Calculated properties

NiSi in Pmmn, neutral O interstitial, 32-atom cell by r2SCAN => density of states within about 0.4 eV of the Fermi level 0.271 states/eV per atom
ZrTa2HfSi4 in Pmm2, #25, point defect Nb_Ta (site 1 of 2), doped with 25% Nb, biaxially strained by +2% in the (001) plane ({10-10} in parent hexagonal indices) by PBE => density of states within about 0.4 eV of the Fermi level 0.482 states/eV per atom
Ca2N (dicalcium nitride) in R-3m, #166 by PBEsol => density of states within about 0.4 eV of the Fermi level 0.307 states/eV per atom
MoHfN2 in P-6m2, #187, neutral point defect V_N (next to 2 Hf and 3 Mo), periodic cell with 32 atoms by LDA => density of states within about 0.4 eV of the Fermi level 0.465 states/eV per atom